At the DFT (PBEsol) level, the SnS-type monolayer SiGeTe2 with Si and Te in the upper half and Ge and Te in the lower half (uniform switching path, fixed lattice constants) (remark: not checked against measurements) shows a ferroelectric switching barrier of 13.92 meV per 4-atom cell.
At the DFT (PBEsol) level, Al migration along the Σ5 (310)[001] symmetric tilt grain boundary in fcc Ir (remark: the same calculation in r2SCAN missed its lab check) shows a [001] diffusion activation energy, migration plus any defect formation of 2.78 eV, a [1-30] diffusion activation energy, migration plus any defect formation of 2.32 eV, an activation energy difference relative to bulk diffusion, along the easiest direction of -2.13 eV and a lowest grain-boundary diffusion activation energy relative to bulk, including the segregation energy of -2.36 eV.
At the ωB97M-V//r2SCAN+rVV10 level, the etch reaction 1/2 Al2O3(s) + 3 HCl(g) + THF(g) → AlCl3(THF)(g) + 1.5 H2O(g) of bulk Al2O3 (R-3c) (remark: only r2SCAN+rVV10 has a lab check's verdict) shows an overall reaction energy, normalised to the number of atoms removed of -0.06 eV.
According to r2SCAN on HSE06 geometries, Ag on C's site in C (Fd-3m) (charge +2, spin 1/2, about C3v symmetry, nucleus: C with 4 C at 1.49 to 1.56 Å and 1 Ag at 2.53 Å, 1.49 Å from the atom with the most spin, mean of 3 alike) has an atomic spin population (Voronoi partitioning) of 0.000 electrons.
According to HSE06 ΔSCF on r2SCAN+rVV10 geometries, a surface Zn atom (bonded to 3 O, and to 2 O of the adsorbate; level with the adsorbate-free surface's top heavy atom) beside reacted acetylacetone (enol) (split into C5H7O2 (on Zn) and H (on O)) on bare (10-10) facet of hexagonal wurtzite ZnO (coverage 0.75 × 10¹⁴ cm⁻²) (remark: its calibration, in a metal, may not carry over; other products may be lower) has a Zn 2p3/2 BE (vs. E_vac of the adsorbate-free surface, one-point calibration to experiment) of 1026.54 eV.
According to r2SCAN meta-GGA, an O atom (bonded to 3 In and 1 Zn; 3.99 Å from the defect) at an O vacancy holding one H (charge +1; as H on metal; the missing O was bonded to 3 In and 1 Zn; nearest metals In at 1.9 Å, In at 2.3 Å, In at 2.3 Å, Zn at 2.7 Å and In at 3.3 Å) in amorphous In-Zn-O with In:Zn = 2:1 (remark: such values missed their lab check; a learned potential made the glass) has a C_Q(¹⁷O) of 2.78 MHz and an asymmetry parameter η of the electric field gradient tensor of 0.28.
At the r2SCAN meta-GGA level, ZrO2 (monoclinic, P21/c) with Al at 12.5% of the cation sites, clustered on neighbouring sites, and charge-balancing vacancies at 3.12% of the O sites (fully relaxed Zr28Al4O62 supercell) (remark: not checked against measurements) shows a shortest edge length of the pseudo-cubic unit cell of 5.125 Å, a pseudocubic lattice parameter b_pc, with a_pc ≤ b_pc ≤ c_pc of 5.152 Å and a long-axis lattice parameter of the pseudocubic cell of 5.307 Å.
According to r2SCAN ΔSCF on r2SCAN+rVV10 geometries, a surface Pd atom (bonded to 9 Pd, and to N of the adsorbate; 0.3 Å above the adsorbate-free surface's top heavy atom; one of 3 alike) beside intact adsorbed HfCp(NMe2)3 on bare Pd(111) (coverage 0.95 per nm²) (remark: its lab check passed, but had no case like this) has a Pd 3d5/2 binding energy (referenced to the Fermi level, calibrated to one measured line) of 335.44 eV, a XPS chemical shift of Pd 3d5/2 from the substrate component of 0.35 eV, an initial-state Pd 3d5/2 chemical shift referenced to the substrate signal of 0.31 eV and a Pd 3d5/2 core-level shift from the substrate line (final-state part only) of 0.04 eV.
At the rev-vdW-DF2 level, SiH4 on Si-terminated tetragonal MoSi2(112) in the presence of preadsorbed bromine (6.5 × 10¹⁴ atoms/cm²) (slab area 1.24 × 10⁻¹⁴ cm² per cell) (remark: the surface itself rearranges; the layer has a lower arrangement that the search missed) shows an intra-adsorbate Si–H bond length of 1.49 Å.
According to r2SCAN+rVV10//rev-vdW-DF2, CH2NH2(ads) → CHNH2(ads) + H(ads) on Al/Cu-terminated η2-CuAl(001) in the b < c < a axis setting (remark: the same calculation in rev-vdW-DF2 missed its lab check; a much lower path may exist) has an energy barrier for the surface reaction from the adsorbed initial state of 1.86 eV.
At the r2SCAN+rVV10 level, a surface Si atom (bonded to 5 Si; 1.1 Å below the adsorbate-free surface's top heavy atom) beside reacted AlMe3 (split into C2H6Al (on Si) and CH3 (on Si)) on clean Si(111) 2×2, adatom/rest-atom reconstructed (coverage 0.65 × 10¹⁴ cm⁻²) (remark: the real surface's full reconstruction is left out; other products may be lower) shows a minimum bond distance r_min(Si–Si) of 2.44 Å and a longest Si–Si bond length of 2.57 Å.
According to LAK with a full core hole on r2SCAN geometries, an O atom (neighbours Ga at 1.84 Å (which has 4 O), Ga at 1.87 Å (5 O), Ga at 1.89 Å (6 O)) in amorphous In-Ga-O with In:Ga = 1:2 (no defects, quench #6, broadening = 1 eV, energy calibrated to expt. ZnO peak) (remark: not checked against measurements; a learned potential made the glass) has an O K-edge XAS peak cross-section (1st of 2 peaks) of 1.40 Mb and a peak absorption cross section at the oxygen K edge (2nd peak out of 2) of 0.98 Mb.
At the ωB97M-V//ωB97X-D3(BJ) level, the pre-reaction complex of the gas-phase protolysis InF3 + HBr → InBrF2 + HF (singlet state) (remark: not checked against measurements) shows an enthalpy change from the free reactants at 298 K of -48.5 kJ/mol.
At the ωB97X-D3(BJ) level, the transition state for the gas-phase protolysis reaction Al(CH3)Cl2 + HCl → AlCl3 + CH4 (reaction path with 2S+1 = 1) shows an imaginary-mode wavenumber (magnitude) of 843 cm-1 and a total Hirshfeld charge of the reactant 1 fragment of -0.09 e.
According to TASK on r2SCAN+rVV10 geometries, a polar Pca2_1 Hf0.5Zr0.5O2(001) slab between the Ti faces of two TiN(111) electrodes shorted together (8 cation planes thick, ordered alloy, rock-salt TiN strained to fit the film, abrupt single-domain model, polarization counted from cubic fluorite, with 1/2 O removed and 1/2 F added for each outermost cation at its top interface, polarized away from the top interface) (remark: not checked against measurements; the film became distorted at an interface; the reference film became distorted at an interface) has an electron barrier shift ΔΦ_e at the upper interface (nonstoichiometric minus stoichiometric) of -0.01 eV.
At the HSE06 hybrid DFT level, defect complex V_O + 2 F near the heterointerface of a monoclinic HfO2(001) film on amorphous SiO2 (5.9 Å from interface 1 in m-HfO2) (remark: one site in one model; its depth differs with its charge) shows a net magnetic moment (spin only) in charge state -1 of 1 μ_B and a max. Hirshfeld spin per atom (Hf, q = -1) of 0.28 μ_B.
According to r2SCAN+rVV10, the reaction P-O + CH3OH → P-OCH3 + H-O of one molecule with one P-O bond in Si28B6P4O75 model of BPSG with three B and two P for every 14 Si (one P–O site (1.58 Å) chosen for a low transition state, P attacked and bonded to 4 O, O leaving and bonded to 1 P and 1 Si at 137° to the bond, measured in the product) (remark: the glass is a bond-switching model) has a P···O separation of the attacked centre and the leaving atom of 3.16 Å, a r(P_attacked–O_molecule) of 1.56 Å, an O–H distance (O from the molecule, H the transferred atom) of 3.90 Å and an O···H distance (leaving atom to transferred atom) of 0.99 Å.
At the LDA on r2SCAN+rVV10 geometries level, an unsupported 8-cation-layer HfO2 (112) slab cleaved from the tetragonal P42/nmc phase (orientation given for a 3.6 × 3.6 × 5.2 Å bulk cell, each surface with 1 NH in place of 1 O per 36 Å²) (remark: not checked against measurements; it may have no barrier to the lower form; only metastable) shows a surface energy (mean of both faces, relative to the crystal and free NH3 and H2O at 0 K) of 2.2 J/m2 and an energy with respect to the bulk monoclinic (P21/c) phase and isolated NH3 and H2O molecules at 0 K of 745.2 meV per cation.
According to rev-vdW-DF2, Pt(CH3)2(cod) adsorbed on Pt(111) (cod: 1,5-cyclooctadiene) (remark: this method missed its lab check on binding energies) has a G_ads (harmonic), 10 Pa, 200 °C of -0.65 eV, a G_ads (harmonic), 10 Pa, 300 °C of -0.34 eV and a G_ads (harmonic), 10 Pa, 400 °C of -0.04 eV.
According to ωB97M-V//ωB97X-D3(BJ), gaseous V(NtBu)Cl2 (name: (tert-butylimido)dichlorovanadium) (remark: not checked against measurements) has an EA (adiabatic) of 2.41 eV.
At the DFT (PBEsol) level, the band of the C-C stretch of CH bonded to two C and Ru (mixed with the skeletal bend at CH bonded to two C and Ru; C-C stretch of CH2 bonded to two C; the lower in wavenumber of 2 such; one mode per cell) at the reacting site after the step Ru(chd)(CO)3 → Ru(chd)(CO)2* + CO (chd = 1,3-cyclohexadiene) on β-phase Si3N4 (0001) surface with areal densities of 6.0 NH2/nm² and 6.0 NH/nm² (computational cell 1.5 nm² in area) (remark: not checked against measurements; the product may have lower forms) shows an out-of-plane IR intensity per cell of 0.2 km/mol.
According to HSE06 hybrid DFT, interstitial O near the interface of SiO2 on Si0.5Ge0.5(001) strained to Si (Si0.5Ge0.5, 1.7 Å from interface 1, bonding to Si: 2 at charge 0, 3 at charge -2) (remark: one site in one model; one charge is only metastable; its depth differs with its charge; this method missed its lab check; includes rebonding) has a mass-weighted atomic displacement on charge capture or emission, ΔQ (0/-2) of 18.0 amu^½ Å.
According to optB88-vdW on rev-vdW-DF2 geometries, an ordered monolayer of the thiol C7H8S (R-SH → RS* + H*, R = benzyl, H* on a surface anion) on pristine (101) face of TiO2 in the anatase structure (surface density 2.58 molecules per nm², 1 in each cell) (remark: this kind of calculation missed its lab check; such changes were mostly too negative; protons moved, so the layer isn't quite the equation's product) has a Φ_coated − Φ_uncoated (step in E_vac at zero band bending) of -1.16 eV.
According to rev-vdW-DF2, the band of the bend of OH bonded to Hf and Si (one mode per cell) at the reacting site before the step O-HfBr3* + H2S → O-HfBr2(SH)* + HBr (earlier: HfBr4 binds at O-H and loses Br as HBr) on α-cristobalite SiO2(101) with 4.9 single silanols per nm² (1.6 nm² cell) (remark: not checked against measurements) has an out-of-plane IR intensity per cell of 82 km/mol.
According to LAK on r2SCAN geometries, an O atom (bonded to 2 Ga at 1.79 to 1.84 Å) in Ga2O3 with an amorphous structure (no defects, quench #6) (remark: such values missed their lab check; a learned potential made the glass) has a C_Q(¹⁷O) of -5.64 MHz.
According to r2SCAN+rVV10, the reaction B-N + CH3OH → B-OCH3 + H-N of one molecule with one B-N bond in amorphous SiBCN (hydrogen content 8 at.%, cell composition Si28B24N54C8H10) (at one 1.44 Å bond picked as typical, with the attacked B bonded to 2 N and 1 C, and the leaving N to 2 B and 1 Si at angles of 117° and 121° to the bond, at the transition state) (remark: the glass is a bond-switching model; the attacked bond doesn't fully break) has a Bader charge on B at the site of attack of 2.22 e, a Bader effective charge of the departing N atom of -2.15 e, a partial charge (Bader) on the molecule's O of -1.30 e and an AIM charge on the hydrogen atom being transferred of 0.54 e.
According to HISS, an O vacancy with added OH near the interface of SiO2 on Si(001) (model 2) (z = 0.8 Å into Si, with z = 0 at interface 1) (remark: one site in one model; a metastable level in HSE06; a lower structure may be missing; the same calculation in HSE06 missed its lab check) has a 0/-1 CTL with respect to the VBM of Si of 1.25 eV.
At the r2SCAN ΔSCF on r2SCAN+rVV10 geometries level, a Si atom (bonded to 2 F, and to O and Ru of the surface) of intact adsorbed SiF2 on Ru(0001) surface with a 1/4 ML p(2×2) oxygen adlayer in hcp hollow sites (coverage 0.99 × 10¹⁴ cm⁻²) (remark: its lab check passed, but had no case like this; a bond of the surface opens) shows a Si 2p3/2 binding energy (referenced to the Fermi level, calibrated to one measured line) of 100.93 eV.
At the RPBE//rev-vdW-DF2 level, the reaction Hf(N(CH3)2)3(NH2)(Cp)* → Hf(N(CH3)2)3Cp(NH)* + H* on Hf/N-terminated HfN(100) (remark: only an estimate, as no saddle converged) shows an energy barrier for the surface reaction from the adsorbed initial state of 1.11 eV.
At the HSE06 at r2SCAN's lattice level, Ca substituting for Ga neighboring a F interstitial defect in GaN (charge -1, C1 symmetry, local vibrational mode: the highest of 9, mostly of atoms other than the defect's F) shows a harmonic frequency ω of 854 cm-1.
At the r2SCAN on HSE06 geometries level, Ga substituting for Zr neighboring La substituting for Zr in m-ZrO2 (charge -1, spin 1/2, about C1 symmetry, nucleus: O with 3 Zr at 2.06 to 2.14 Å, 2.71 Å from the atom with the most spin) (remark: this charge is never the stable one; in a test radical the isotropic part was over 25% off the all-electron value) shows a ¹⁷O Fermi contact term of -6.07 MHz and a uniaxial hyperfine constant b of the oxygen-17 nucleus (A∥ = a + 2b) of -4.13 MHz.
At the HSE06 on r2SCAN geometries level, the metal atom (of those within 4 Å) whose 1s level changes most at interstitial H (charge +1) in amorphous oxide with a metal composition of In:Ga:Zn = 1:2:1 (remark: such values missed their lab check, which had only other elements; a learned potential made the glass; some sites include a lasting rearrangement of the glass) shows a 10-site mean of the magnitude of C_Q = eQV_zz/h for In-115 where the atom in question is In of 253 MHz, a ¹¹⁵In quadrupole coupling e²qQ/h (C_Q), smallest magnitude among 10 sites occupied by In of 154 MHz, a highest absolute value of C_Q(¹¹⁵In) across 10 sites occupied by indium of 424 MHz, a standard deviation (1σ) of the magnitude of the ¹¹⁵In quadrupolar coupling constant C_Q over 10 In sites of 79 MHz, an absolute value of C_Q(¹¹⁵In), averaged over the 4 sites with 5-fold oxygen coordination of 268 MHz and an absolute value of C_Q(¹¹⁵In), averaged over the 5 sites with 6-fold oxygen coordination of 252 MHz.